Computed values

| Crystal | Symmetry | System | Theory | Remark | Result |
|---|---|---|---|---|---|
| SnSi3O8 | P3 | - | DFT-PBE | - | volume 17.9 Å³ per atom |
| Pt2Mo-type VNi2 | Immm | -1% uniaxial strain along [010] | MACE-MPA-0 (machine-learned potential) | - | energy relative to the unstrained cell 0.407 meV/atom; uniaxial stress, positive in tension -1.089 GPa |
| sulvanite-type Cu₃TaSe₄ | P-43m | +2.4% uniaxial strain along [111] | LDA+U | - | hole mass (harmonic mean over directions) 0.559 m_e; energy relative to the unstrained cell 1.866 meV/atom; uniaxial stress, positive in tension 1.179 GPa |
| HfSiTe | - | free-standing 2D crystal | MS2 | doubtful | density of states within about 0.2 eV of the Fermi level 0.302 states/eV per atom |
| Li₄MoFe₃P₄ | Amm2 | -2% biaxial strain in the (100) plane | DFT-PBE | - | lattice constant a 3.731 Å; lattice constant b 7.349 Å; lattice constant c 12.03 Å; density 4.180 g/cm³; mean distance to the nearest neighbour 2.350 Å; shortest distance from P to its first shell of neighbours 2.216 Å |
| Cu₂AlGaO₄ | P-3m1 | - | DFT-PBEsol | - | lattice constant a 2.906 Å; lattice constant c 11.36 Å; density 5.751 g/cm³; mean distance to the nearest neighbour 1.872 Å |
| HfTe₂ | P-3m1 | +2.4% uniaxial strain along [0001] | PBE+D3(BJ) | - | lowest optical phonon at the zone centre (negative if imaginary) 101.0 cm⁻¹ |
| B₄P₂AsSb | Pmm2 | - | DFT-PBEsol | doubtful | mean electronic relative permittivity 10.40; long-wavelength refractive index (mean over directions) 3.226 |
| ordered MgS₀.₅Te₀.₅ | Cm | - | DFT-PBEsol | - | electron effective mass 0.22 electron masses |
| Lu₄Fe₁₃C₄ | Cmmm | - | DFT-PBE | - | volume 13.0 Å³ per atom |
| CuAlOSe | R3m | - | DFT (LDA) | - | volume 14.7 Å³ per atom |
| ordered HgS₀.₅Se₀.₅ | Cc | - | PET-OMat-S+D3(BJ) (machine-learned potential) | - | volume 27.7 Å³ per atom |